DFT results

With rev-vdW-DF2, we obtain for a sheet of Sn2InSbTe5 in P21 (2 layers) an electron affinity χ of 3.71 eV.
With LDA, we obtain for the (10-11) surface of BaZn2Sb2 in P-3m1 (10.5 Å film) an electron affinity χ of 3.69 eV.
With HSE12, we obtain for a Cu-on-Mn substitution (CuMn) in a sheet of HMnCl3 (substitution level 1/6) (remark: not the ground state; doubtful) an electron affinity χ of 4.98 eV.
With optB88-vdW, we obtain for a freestanding sheet of monoclinic TaNaOCl4 in #12 (2-layer stack) (remark: doubtful: the cells may differ in a second way, such as a distortion that only some of them made, so their differences needn't come from the stated change) an electron affinity χ of 4.96 eV.
Calculations on a sheet of HfZrS2Se2 in Cm (1 layer) with rev-vdW-DF2 yield an electron affinity χ of 5.32 eV.
Calculations on a (110)-oriented monoclinic Y2MgTe4 surface in #12 (12.2 Å thick film) with GGA-PBEsol yield an electron affinity χ of 4.04 eV.
With r²SCAN, we obtain for a (100)-oriented tetragonal InBa2O3Br surface in #129 (4.2 Å thick film) an electron affinity χ of 3.22 eV.
With GGA-PBEsol, we obtain for a neutral S vacancy (VS) (next to 1 Cr and 2 In) in a sheet of CrInS3 (cell size N_atoms = 20) (remark: doubtful: this method may have relaxed the cell to another structure than the given one) an electron affinity χ of 5.45 eV.
With GGA-PBEsol, we obtain for a neutral Se vacancy (VSe) (site 1 of 4) in a sheet of Sn3GeS4Se4 (cell size N_atoms = 36) (remark: doubtful) an electron affinity χ of 5.17 eV.
Calculations on a freestanding sheet of monoclinic ZrTeS4 in #10 (4-layer stack) with r²SCAN+D3(BJ) yield an electron affinity χ of 4.85 eV.
Calculations on a (311)-oriented cubic dimagnesium silicide surface (11.4 Å thick film) with r²SCAN yield an electron affinity χ of 3.51 eV.
With HSEsol+SOC, we obtain for a (010)-oriented orthorhombic BaO3 surface in #41 (14.3 Å thick film) an electron affinity χ of 1.10 eV.